First-principles data

## Al<sub>4</sub>N<sub>3</sub>P (Pm-3m, cubic)
DFT-r2SCAN results
V/N: 10 Å³/atom

## BiCuRb<sub>2</sub> (Cmcm, orthorhombic)
DFT-PBEsol results
V/N: 37 Å³/atom

## BaCa<sub>2</sub>O<sub>5</sub>Si (P-42m, tetragonal)
DFT-PBEsol results
highest Γ-point phonon frequency of the simulation cell: 898.5 1/cm

## GaIr<sub>2</sub>Ti (Fm-3m, cubic)
DFT-HSE06 results
calculated E<sub>g</sub>: 0.0 eV

## Cu2GeS3 (Imm2)
DFT-r2SCAN results
electronic density of states near the Fermi level (within about 0.2 eV): 0.062 states/eV per atom
relative energy E<sub>rel</sub> (reference: Cmc21 structure): -4.890 meV atom⁻¹

## AuSbO4 (C2/c)
DFT-r2SCAN results
remark: without LO-TO splitting
highest phonon wavenumber at q = 0 (without LO–TO splitting): 706 1/cm

## Al<sub>3</sub>PtRhRu (Amm2, orthorhombic), -3% biaxial strain parallel to (001)
DFT-r2SCAN results
maximum first-shell bond length around rhodium: 3.012 angstrom
strain perpendicular to the (001) plane: 2.457 %

## Cd<sub>4</sub>S<sub>3</sub>SeTe<sub>2</sub>Zn<sub>2</sub> (C2, monoclinic)
DFT-PBEsol results
remark: without LO-TO splitting
highest phonon wavenumber at q = 0 (without LO–TO splitting): 286 1/cm

## Rb2AsF5 (I4mm)
DFT (LDA) results
remark: without LO-TO splitting
highest phonon wavenumber at q = 0 (without LO–TO splitting): 606 1/cm

## Nb<sub>2</sub>Si<sub>2</sub>Ti (P4/mbm, tetragonal)
r2SCAN+rVV10 results
electronic density of states near the Fermi level (within about 0.2 eV): 0.246 states/eV per atom

## B2Al5As4Sb3 (R3m)
LC-ωPBE results
calculated minimum vertical band gap: 4.016 eV

## AuCaCu<sub>4</sub> (F-43m, cubic)
DFT-r2SCAN results
formation energy from the elements: -0.2 eV atom⁻¹